Computed values

At the r2SCAN level, Cl grain-boundary diffusion in bcc Mo, Σ9 (221)/[1$\bar{1}$0] symmetric tilt boundary (remark: this method missed its lab check) shows a Cl–V pair migration energy along [1$\bar{1}$0] (Mo sites) of 1.74 eV, a Cl–V pair migration energy along [11$\bar{4}$] (Mo sites) of 2.44 eV, a migration energy of the Cl interstitial or interstitialcy along [1$\bar{1}$0] of 1.99 eV and a migration energy of the Cl interstitial or interstitialcy along [11$\bar{4}$] of 2.18 eV.